{"formula": "Ga7PSb6", "sg": "I-4m2", "xc": "MACE-MPA-0 (machine-learned potential)", "formation energy from the elements [eV atom⁻¹]": -0.17}
{"formula": "BaSrLa2F10", "sg": "C2", "xc": "HSE", "formation energy from the elements [eV atom⁻¹]": -4.20}
{"formula": "RhNiP", "sg": "F-43m", "xc": "RPA@r²SCAN", "formation energy from the elements [eV atom⁻¹]": -0.54}
{"formula": "Cu5InTe", "sg": "P4/mmm", "xc": "optB86b-vdW", "formation energy from the elements [eV atom⁻¹]": 0.09}
{"formula": "LuGeTe3", "sg": "P-31m", "xc": "r²SCAN+D3(BJ)", "formation energy from the elements [eV atom⁻¹]": -0.83}
{"formula": "Ga2Al5P4Bi3", "sg": "R3m", "xc": "r²SCAN+D3(BJ)", "remark": "doubtful: it includes the strain energy of another functional's geometry", "formation energy from the elements [eV atom⁻¹]": -0.24}
{"formula": "V7Al", "sg": "Cmmm", "xc": "HSE", "formation energy from the elements [eV atom⁻¹]": -0.14}
{"formula": "MgScCu3Ag", "sg": "R3m", "xc": "r²SCAN+SOC", "formation energy from the elements [eV atom⁻¹]": -0.17}
{"formula": "Co4Ga3Ge", "sg": "P4/mmm", "xc": "GGA-PBEsol", "formation energy from the elements [eV atom⁻¹]": -0.28}
{"formula": "Hf2CdN", "sg": "Cmcm", "xc": "AM05", "remark": "doubtful: it includes the strain energy of another functional's geometry", "formation energy from the elements [eV atom⁻¹]": -1.01}
{"formula": "CuCd2GaTe4", "sg": "I-42m", "xc": "GGA-PBEsol", "formation energy from the elements [eV atom⁻¹]": -0.29}
{"formula": "Ra2ZnTeO6", "sg": "Fm-3m", "xc": "HSE", "formation energy from the elements [eV atom⁻¹]": -1.92}
{"formula": "KSrRhF6", "sg": "P312", "xc": "GGA-PBEsol", "formation energy from the elements [eV atom⁻¹]": -2.60}
{"formula": "ScZnRhO4", "sg": "Imma", "xc": "r²SCAN", "formation energy from the elements [eV atom⁻¹]": -2.18}
{"formula": "Ti2V2N3", "sg": "C2/m", "xc": "WC", "remark": "doubtful: it includes the strain energy of another functional's geometry", "formation energy from the elements [eV atom⁻¹]": -1.54}
{"formula": "RbAuSe2O8", "sg": "P-1", "xc": "HSE", "formation energy from the elements [eV atom⁻¹]": -0.70}